DFT results

In2TiO5 in Pnma, self-trapped hole by r2SCAN meta-GGA → trapping energy E_trap 0.71 eV, level position above the VBM 1.86 eV, distortion energy E_dist 1.15 eV, hopping barrier 0.35 eV
AgGeSiP3 in Cm, No. 8, Si(Ge) defect, under the most favorable growth conditions for the defect by r2SCAN with HSE06 band edges (remark: Its formation energy is below zero at every Fermi level, so either the crystal takes up this defect in bulk, or a competing phase that would limit it isn't listed) → defect formation energy at mid-gap -0.13 eV
Mg2GaPN4 in Pmn21, Co on Mg's site by r2SCAN with HSE06 band edges → number of singly occupied orbitals in the +1 charge state 4, number of singly occupied orbitals in the 0 charge state 3, number of singly occupied orbitals in the -1 charge state 2
SrMgSbF in P4/nmm, No. 129, (100) facet, SrMgSbF-terminated, with SrMgSbF beneath by r2SCAN meta-GGA → E − E_VBM of occupied surface states 0.42 eV, mean of the two principal surface stresses (tension positive) -0.6 N/m